Simulation summary

Compound  Method  298 K reaction entropy at 1 bar [J/(mol K)]  ZPE contribution to the enthalpy of reaction [kJ mol⁻¹]
gas-phase silyl group transfer between SiH3N(CH3)2 and SiH4 producing CH3N(CH3)SiH2SiH3 and H2  ωB97X-D3(BJ)  -13.5  -11.1